MgHgZnTe3 (space group Imm2)
functional: SevenNet-l3i5+D3(BJ) (machine-learned potential)
bulk elastic modulus: 42 GPa

MnPtPdAl (space group F-43m), at 4 GPa
functional: GGA-PBEsol
mean density of states in a window of roughly ±0.2 eV centred on EF: 0.479 states/eV per atom
average band velocity magnitude at EF: 6.200 10⁵ m/s
spin polarisation of the electronic states near the Fermi level: -20.15 %
maximum local spin moment: 3.572 Bohr magnetons